Simulation summary

crystal & case & method & remark & isotropic Au-197 hyperfine coupling of the atom with the most spin (charge state 0) [MHz] \\
\hline
Au on Si's site near the interface of pseudomorphic Si0.75Ge0.25 on Si(001) & 2.1 Å into the Si0.75Ge0.25 from interface 1, at a site bonded to 4 Si & HSE06 hybrid DFT & one site in one model; this method missed its lab check & -34.9 \\